Simulation summary

At the r2SCAN-D4/SMD//B3LYP-D4 with no outer waters level, the aqueous conversion of [Ru(NO3)2(H2O)4]⁺ (octahedral, doublet, ligand bound by 2 O) to [Ru(NO3)2(H2O)3]⁺ (octahedral, doublet, ligand bound by 3 O) (balanced by liquid water; ligand, in any protonation state: nitrate) (remark: not checked against measurements) shows a standard Gibbs energy change (ΔG°, 25 °C) of 18.4 kJ/mol.
At the HSE06 (relaxed in HSE06) level, interstitial F in amorphous In-Ga-Zn-O with an In:Ga:Zn atomic ratio of 10:1:1 (fluoride site in the -1 state, F bound to 2 In (2.14, 2.17 Å), E$_{F}$ at the CB edge, ref. ½F$_{2}$) (remark: a learned potential made the glass; not checked against measurements; one site in one model) shows a formation energy of the defect in the -1 charge state of -2.48 eV.
According to transition-state theory on rev-vdW-DF2//r2SCAN+rVV10, the reaction HfCp(NMe2)3 → C11H22HfN3* + H* (by C-H scission; HfCp(NMe2)3 = (cyclopentadienyl)tris(dimethylamido)hafnium) at a full inhibitor layer of C6H6 (bound by C6H6 → C6H6*; 2.5 per nm²) on bare Ru(0001) surface (1.57 nm² supercell, gas pressure 10 Pa) (remark: not checked against measurements; the inhibitors move aside, over an unknown barrier; with estimated vibrations) has an Arrhenius activation energy referenced to the adsorbed state at 250 °C of 1.54 eV, a base-10 logarithm of the unimolecular rate constant from the adsorbed state in s⁻¹ at 250 °C of -6.5 and a lg of the reactive collision probability at the surface at 250 °C of -20.0.
At the LDA on r2SCAN+rVV10 geometries level, an isolated slab of 6 cation layers cleaved from bulk Fm-3m fluorite CeO$_{2}$ parallel to (100) (4 H$_{2}$O(ads) per side per cell, cell area 29 Å²) (remark: not checked against measurements) shows an energy relative to the bulk cubic (fluorite, Fm-3m) phase and free H2O at 0 K of -432.3 meV per cation.
According to ωB97M-V//ωB97X-D3(BJ), gaseous GeH2(py) (name: dihydrido(pyridine)germanium) (remark: not checked against measurements) has an IE_v of 7.50 eV, an adiabatic ionisation energy of 6.79 eV, a vertical electron affinity EA_v of 0.22 eV, an adiabatic EA of 0.60 eV and a VDE (anion) of 0.84 eV.
According to HSE, Mg on Sn's site in rutile SnO2 [P42/mnm] (charge 0, spin 1, about C2v symmetry, nucleus: Sn with 6 O at 1.99 to 2.18 Å, 2.18 Å from the atom with the most spin, mean of 2 alike) (remark: the isotropic part lacks core polarization) has a Fermi contact term of the ¹¹⁹Sn hyperfine interaction of 54.9 MHz and an axial component b of the tin-119 hyperfine tensor (A∥ = A$_{iso}$ + 2b) of 3.04 MHz.
According to r2SCAN+rVV10//rev-vdW-DF2, the reaction N2H4* → 2 NH2* on Ir(111) precovered with 1.2 (MeCp) per nm² (1.61 nm² of surface per periodic cell) (remark: the same calculation in rev-vdW-DF2 missed its lab check on clean surfaces' barriers; the clean surface's cell may differ in width) has an E$_{TS}$(covered) − E$_{TS}$(clean), both relative to the gas phase of 0.38 eV.
At the scalar-relativistic MP2 level, the isolated neutral Ca–Rb diatomic system (lowest-energy electronic solution found, head-on encounter, energy as E$_{CM}$) (remark: not checked against measurements) shows a r$_{min}$ at 1 eV of 3.006 angstrom, a r$_{min}$ at 3 eV of 2.409 angstrom, a r$_{min}$ at 10 eV of 1.851 angstrom, a r$_{min}$ at 30 eV of 1.465 angstrom, a r$_{min}$ at 100 eV of 1.100 angstrom and a r$_{min}$ at 300 eV of 0.816 angstrom.